Calculated properties

Calculations on the (0001) face of trigonal tellurium [P3221] (13.9-Å-thick slab) with r2SCAN yield a surface energy of 0.5 J m⁻².

Calculations on the (10-11) face of ilmenite potassium metaantimonate (18.2-Å-thick slab) with PBEsol yield a surface energy of 0.7 J m⁻².